DFT results

| crystal | space group | system | method | remark | result |
|---|---|---|---|---|---|
| amorphous InGaZnO_x (In/Ga/Zn molar ratio 2/1/1) | - | O atom (bonded to 3 In and 1 Zn; 2.94 Å from the defect) at an O vacancy holding one H (charge -1; as H on metal; the missing O was bonded to 3 In and 1 Zn; nearest metals In at 2.0 Å, In at 2.1 Å, Zn at 2.3 Å, In at 2.5 Å and Zn at 3.3 Å) | HSE06 on r2SCAN geometries | such values missed their lab check; a learned potential made the glass; it may ionize in a larger cell; metals trap two of the electrons, and in HSE06 such forms are almost never as stable as charge +1; includes a lasting rearrangement of the glass | ¹⁷O quadrupolar coupling constant C_Q -2.27 MHz |
| wurtzite GaN | P63mc | Al on Ga's site next to a vacancy of Ga, charge 0, spin 3/2, about Cs symmetry, nucleus: Ga with 4 N at 1.93 to 1.95 Å, 1.93 Å from the atom with the most spin, mean of 2 alike | DD-PBE0 on HSE06 geometries | the isotropic part lacks core polarization | Fermi contact term for ⁶⁹Ga -28.7 MHz; anisotropic part (A∥ − a_iso)/2 of the ⁶⁹Ga hyperfine interaction 1.02 MHz |
| reaction RhCl(CO)2(g) + e⁻ → Rh(CO)2⁺(g) + Cl(g) + 2e⁻ | - | - | r2SCAN-D4//ωB97X-D3(BJ) | not checked against measurements; a ground state's spin is unsure | Eth (thermochemical, 0 K) 11.83 eV |
| HfO2 (polar orthorhombic Pca2₁) doped with Sc on 12.5% of the cation sublattice and charge-balanced by vacancies on 3.12% of O sites | - | stress-free, one quasi-random Hf28Sc4O62 cell | LDA | - | ⟨ε^S⟩, static relative permittivity 21.5; static relative permittivity εr along the long axis a at constant strain 19.3; ε22(0), electronic plus ionic, at fixed strain 21.9; ε33^S (static, polar axis c) 23.2 |
| gaseous Ta(NtBu)(OH)2⁺ | - | singlet, cation of: (tert-butylimido)dihydroxotantalum | ωB97X-D3(BJ) | - | q_Hirshfeld(Ta) 1.14 e; NtBu Hirshfeld charge -0.03 e; Hirshfeld q(OH) per ligand -0.06 e |
| biaxially strained (+1.5%) clean Si(001)-(2×1) | - | reaction Sn (second layer) + Si (top layer) → Sn (top layer) + Si (second layer) (direct exchange between the top two layers; the two bonded atoms swap places directly, with no adatom or vacancy to help), 2.44 nm² cell | r2SCAN+rVV10 | not checked against measurements; a bare dimer is flat rather than buckled in some state; on this stretched face a flat dimer may be lower | reaction energy (ΔE_rxn) -0.41 eV; reaction energy for forming the product at the most favourable site found -0.63 eV |
| Si(100)-(2×1) surface with every surface dimer terminated by one Cl per atom | - | etch step (*Ge)(*Si)(*SiCl)SiCl → the surface without it + SiCl2(g) (SiCl2 leaving, with its neighbour's Cl; Ge in place of one of the site's Si neighbours), 1.18 nm² cell | HSE06-D3(BJ)//r2SCAN+rVV10 | not checked against measurements; for the first to leave a perfect terrace | ΔE_rxn (to adsorbed products) 4.83 eV |
| clean C54-TiSi2(001) | - | surface Si atom (bonded to Si and 4 Ti, and to Ta of the adsorbate; level with the adsorbate-free surface's top heavy atom; one of 2 alike) beside reacted Ta(NtBu)(NEt2)3 (split into C12H29N3Ta (on Si and Ti) and C4H10N (on Si and Ti)), coverage 0.64 per nm² | PBEsol ΔSCF on r2SCAN+rVV10 geometries | its lab check passed, but had no case like this; the thin slab distorts; the surface is metastable, as it has a lower form; other products may be lower | binding energy Eb of the silicon 2p3/2 level with respect to the Fermi energy after calibration to one experimental line 98.82 eV; binding energy offset of the silicon 2p3/2 photoemission peak from the substrate's own peak -0.34 eV |
| gas-phase reaction InMe2(NH2) → InMe(NH2) + Me | - | - | a collision-limit estimate on PBE0-D3(BJ) | not checked against measurements | log10 k∞ (s⁻¹), upper bound, 200 °C -10.1; log10 k∞ (s⁻¹), upper bound, 300 °C -5.1; log10 k∞ (s⁻¹), upper bound, 400 °C -1.5 |
| sulfur at the coincidence-lattice interface of molybdenum (110) with the titanium-terminated (111) face of TiN | - | one solute atom per 0.98 nm², matched at 14:13 surface cells, rotated by 0.8°, TiN strained by 0.2% and -2.7% | RPBE | not checked against measurements; an idealized interface, with no sites tried inside the TiN | energy change on moving the solute from a substitutional site in bulk Mo to the most stable segregation site -1.26 eV |
| clean Mo(110) vs. amorphous HfO2 with 6.7 OH/nm² | - | initial uptake of MoO2Cl2 after the inhibitor butylphosphonic acid (100 Pa; a full layer wherever it stays), precursor at 10 Pa | transition-state theory on rev-vdW-DF2//r2SCAN+rVV10 (no better than guessing on published processes) | this method missed its lab check on sticking probabilities; first steps on ideal surfaces, not a film's selectivity; one patch of a glass that a learned potential made; this approach missed its lab check on selectivity; uptake on HfO2 is rough | log10(R_Mo(110)/R_HfO2) for uptake at 250 °C -21.6 |
| vacuum-separated HfO2 (001) slab containing 6 cation planes and constructed from the non-centrosymmetric orthorhombic structure (space group Pca2_1) | - | polar axis c, with 2 × (F⁻ added on the positive face and O replaced by F on the negative face) per 26 Å² cell, faces named by its polarization as cut | LDA on r2SCAN+rVV10 geometries | not checked against measurements | bulk energy of the parent phase with respect to monoclinic P21/c bulk 48.6 meV per cation |
| AlB2-type ScB2 | P6/mmm | - | PBEsol | not checked against measurements | ρ₀λ product along a (constant mean free path approximation) 9.16 ×10⁻¹⁶ Ω m²; resistivity–mean free path product for transport along c, constant-λ approximation 11.0 ×10⁻¹⁶ Ω m²; directionally averaged resistivity–mean free path product, constant-λ approximation 9.71 ×10⁻¹⁶ Ω m² |
| pristine (110) facet of InP | - | reaction Ga (adatom) + In (top layer) → Ga (top layer) + In (adatom) (incorporation of an adatom), 1.47 nm² cell | rev-vdW-DF2//r2SCAN+rVV10 | not checked against measurements | incorporation energy (negative if favourable) -0.58 eV |
| bare cubic TaN(100), distorted | - | C atom (bonded to 3 F and C; one of 2 alike) of intact adsorbed hexafluoroacetylacetone (enol), coverage 0.65 per nm² | RPBE ΔSCF on r2SCAN+rVV10 geometries | its lab check passed, but had no case like this; the thin slab distorts; the surface is metastable, as it has a lower form; the slab is probably too thin, so it may be 0.4 eV off | binding energy Eb of the carbon 1s level with respect to the Fermi energy after calibration to one experimental line 291.99 eV |
| Sc_Al–V_N pair at the 180° (10-10) DW in wurtzite-phase AlN | - | the zigzag inversion boundary IDB*, charge +1, defect at (0.333, 0.667, 0) and (-0.333, 0.333, 0) of the non-polar parent's cell, one defect per 185 Å² of wall | r2SCAN+rVV10 | not checked against measurements; uncorrected for its images' field, which can attract the wall | energy of attraction between the defect and the domain wall (negative if they repel) 0.344 eV; abs(E_domain 1 − E_domain 2) of the defect 0.000 eV |
| F⁺ + CF2CHCF2 + 2e⁻ channel in electron ionization of gaseous CF3CH=CF2 | - | parent molecule: 1,1,3,3,3-pentafluoropropene | r2SCAN-D4//ωB97X-D3(BJ) | - | Eth (thermochemical, 0 K) 22.32 eV |
| wurtzite GaN with Sr on 12.5% of the cation sites and Ge on 12.5% of the cation sites | - | stress-free, one quasi-random Ga36Sr6Ge6N48 cell, single domain | r²SCAN | the same calculation in r2SCAN+rVV10 missed its lab check | piezoelectric coefficient d33 3.1 pm/V; piezoelectric coefficient d31 -1.5 pm/V; piezoelectric coefficient d15 -4.0 pm/V; clamped-film piezoelectric coefficient d33,f along c 2.16 pm/V |
| Ni(tmeda)Cl adsorbed on Ni(111) | - | tmeda: tetramethylethylenediamine | rev-vdW-DF2 | some starts fell apart, so it may be short-lived | shortest Ni(adsorbate)–Ni(surface) bond length 2.38 angstrom; shortest Cl-Ni distance (adsorbate Cl, surface Ni) 2.22 angstrom; longest Ni–N bond in the adsorbed species 2.16 angstrom; longest C–N bond in the adsorbed species 1.49 angstrom; C-C bond length of the adsorbed species 1.51 angstrom; nickel–chlorine bond length in the adsorbate 2.42 angstrom |
| gas-phase reaction Co(iPr-amd)2 → Co(iPr-amd) + iPr-amd | - | iPr-amd: N,N'-diisopropylacetamidinato | ωB97M(2)//PBE0-D3(BJ) | not checked against measurements | bond dissociation enthalpy at 298 K 404.1 kJ/mol |
| H3PO4-aided attack of water that breaks the Ge–Ge bond of the Ge cluster model GeH2(GeH3)-GeH3 in the aqueous phase | - | 3 further explicit waters, etchant at 1 mol/L, direct path with no adduct | PBE0-D3(BJ)/SMD//B3LYP-D4 | this method missed its lab check; ωB97M-V's barriers for Ge and SiGe are far above those from measured etch rates | maximum Gibbs energy rise from the reactants or any minimum to a later transition state at 25 °C 179.2 kJ/mol; log10 k (Eyring, per bond, k in s⁻¹, 25 °C, 1 M etchant) -18.6 |
| gaseous Si(OMe)3(OiPr) | - | name: isopropoxytrimethoxysilane | ωB97X-D3(BJ) | - | r(Si-O) (center to ligand) 1.630 angstrom; min ∠O-Si-O 107 °; maximum O–Si–O valence angle 115 ° |
| the gas-phase dissociative ionization e⁻ + Cu(acac)(OH2) → Cu(acac)⁺ + H2O + 2 e⁻ | - | acac: acetylacetonato | PBE0-D3(BJ)//ωB97X-D3(BJ) | not checked against measurements; the double hybrid and the other functionals disagree | Eth (thermochemical, 0 K) 8.15 eV |
| bare (100) face of TiN | - | reaction C6H6 → C6H5* + H* (by C-H scission, with the H going to the surface's N), 1.16 nm² cell | RPBE//r2SCAN+rVV10 | not checked against measurements; its electronic state is in doubt | energy of the adsorbed products relative to the separated reactants 1.51 eV |
| GaP | F-43m, No. 216 | in tension along [111], other stresses relaxed | r²SCAN | - | smallest gallium–phosphorus separation at maximum stress between atoms that were neighbours at zero strain 2.38 angstrom; longest Ga-P distance at maximum stress among pairs that are neighbours in the undeformed lattice 2.71 angstrom |
| amorphous In-Ga oxide (In:Ga = 1:1) | - | O atom (bonded to 2 In and 1 Ga; 3.32 Å from the defect) at interstitial H (charge -1; as H on metal; nearest metals In at 1.8 Å, Ga at 2.7 Å, In at 2.8 Å, Ga at 2.9 Å and Ga at 3.1 Å) | r²SCAN | such values missed their lab check; a learned potential made the glass; usually not the lowest form at this charge | ¹⁷O quadrupolar coupling constant C_Q 5.57 MHz; quadrupolar asymmetry 0.12 |
| α-GeSe | Pnma | Mg on Ge's site, with the pure elements as reservoirs | r2SCAN+rVV10 with HSE06 band edges | not checked against measurements | energy of defect formation with the Fermi level at the gap centre -1.61 eV; q minimizing the formation energy E_f(q) at EF = Eg/2 above the VBM 0.00 e |
| SiH overlayer on Pt(111) | - | 1.29 nm² cell | optB88-vdW//rev-vdW-DF2 | the surface itself rearranges | mean energy of formation per adsorbate from SiH4(g) and H2(g) at 7.0 per nm² -1.88 eV |
| Cu | Fm-3m, No. 225 | self-supporting film (orientation (110), thickness 4.05 nm), 32 atomic layers | r²SCAN | not checked against measurements | E − E_bulk per atom at 0 K 0.063 eV per atom; energy relative to bulk, normalised to the nominal surface area (T = 0 K) 1.79 J m⁻² |
| alpha-quartz SiO2 | - | germanium incorporated on the silicon sublattice neighboring arsenic incorporated on the silicon sublattice, charge 0, spin 1/2, about C1 symmetry | PBEsol on HSE06 geometries | this charge is never the stable one | total spin-up minus spin-down population of the As atoms 0.34 electrons; total spin-up minus spin-down population of the Ge atoms 0.00 electrons; total spin-up minus spin-down population of the O atoms 0.64 electrons; total spin-up minus spin-down population of the Si atoms 0.01 electrons |
| gaseous BF3(C2H4) | - | - | PBE0-D3(BJ) | - | d(B-F), centre to ligand 1.314 angstrom; d(B-C), centre to ligand 3.020 angstrom; IAO partial charge of the central B atom 1.04 e; net Bader charge on the B center 2.48 e |
| free pair of neutral oxygen and cesium atoms | - | lowest electronic state found | scalar-relativistic r2SCAN | - | HOMO level at 0.2 Å separation -2.71 eV; HOMO level at 0.25 Å separation -2.99 eV; HOMO level at 0.3 Å separation -3.43 eV; HOMO level at 0.35 Å separation -1.15 eV; HOMO level at 0.4 Å separation -2.34 eV; HOMO level at 0.45 Å separation -2.49 eV |